Within RPBE, a neutral vacancy on the N sublattice (2-fold site) in monoclinic Na2LiN3O6 (space group Cm, monoclinic) (24 atoms per supercell, pure elements as reference) (remark: doubtful: it includes the strain energy of another functional's geometry) is found to have a formation enthalpy of 1.08 eV.